DFT results

r²SCAN run on Fe5Mo2SiB2 (space group P4/mbm, No. 127) finished: calculated electronic band gap = 0.00 eV